Simulation summary

* cubic gallium antimonide (F$\bar{4}$3m), Sb PKA, bonded to 4 Ga, 144-atom cell at 0 K, kicked along [1 0.08 0.09], 55° from pointing at a bonded neighbour, on a line that passes 1.6 Å from the Ga atom 4.8 Å ahead, one trajectory after a recoil of 13.1 eV: HSE06 on r2SCAN geometries (remark: not checked against measurements) max. PE over trajectory frames (perfect lattice taken as zero) 11.38 eV
* HfF$_4$(100) facet, ligand transfer F* + Sn(CH3)4 → CH3* + SnF(CH3)3, which hands CH3 to a top Hf atom (originally bonded to 6 F), 1.52 nm² cell: rev-vdW-DF2//r2SCAN+rVV10 (remark: not checked against measurements) adsorption energy of the unreacted molecule (negative = exothermic) -0.33 eV, reaction energy at infinite separation of both reactants and products 1.18 eV, energy change from the separated reactants to the products as adsorbed, desorption not included -0.32 eV, reaction energy of the product desorption step 1.50 eV